Computed values

At the r²SCAN level, ordered ZnS0.6Te0.4 (space group #160) shows a computed direct band gap of 0.696 eV.
At the LDA (VWN) level, LaYO2Te (space group #107) shows an effective mass of electrons of 5.43 m_e.
At the HSE level, CaSn2Sb (space group #123) (biaxially strained by -1.5% in the (001) plane) shows a wavenumber of the lowest-lying optical phonon at the Brillouin zone centre (negative if imaginary) of 43.75 1/cm.
According to LDA (VWN), TiVGe2Si2 (space group F222) has a computed bandgap of 0.00 eV.
According to HISS, TaAu4 (space group #12) has an electronic density of states near the Fermi level (within about 0.4 eV) of 0.450 states/eV per atom.
At the PET-OMAD-S (machine-learned potential) level, ordered CuTe0.5S0.5 (space group #36) (remark: without LO-TO splitting) shows a highest phonon wavenumber at q = 0 (without LO–TO splitting) of 350 1/cm.
At the PET-MAD-S 1.6 (machine-learned potential) level, Sr2Ag2SiGe (space group #99) (remark: without LO-TO splitting) shows a highest phonon wavenumber at q = 0 (without LO–TO splitting) of 222 1/cm.
According to SCAN, TaAg2Ga3 (space group P4mm) (remark: doubtful: it includes the strain energy of another functional's geometry) has a formation energy from the elements of 0.08 eV per atom.
At the CAM-B3LYP level, Sr2CrNbO6 (space group #12) (uniaxial [010] strain of +3%, laterally clamped) (remark: not the ground state) shows a magnetization M of 0.30 μB per atom.
According to r²SCAN, AgInSn2 (space group #25) (remark: doubtful) has an electronic density of states near the Fermi level (within about 0.2 eV) of 0.355 states/eV per atom.
According to GGA-PBEsol, GaAl5PAs5 (space group #156) has a volume of 22.4 Å3/atom.
According to DFT-LDA, BaTeI (space group #71) has a computed direct band gap of 1.049 eV.
According to PBEsol+D3(BJ), NaLiH2S2 (space group #5) has an effective mass of electrons of 0.44 m_e.
At the PET-OMAD-S (machine-learned potential) level, CaMgAsH (space group P4/nmm) shows an incompressibility of 46 GPa.
At the r2SCAN+SOC level, Pd5Sn (space group C2/m) shows an electronic density of states near the Fermi level (within about 0.2 eV) of 0.613 states/eV per atom.
At the PBEsol+DMFT level, Y2MnRu3Si4 (space group C222) shows a maximum long-time d-shell magnetic moment in the paramagnetic phase of 2.540 μ_B and a largest instantaneous d-shell magnetic moment of 2.953 μ_B.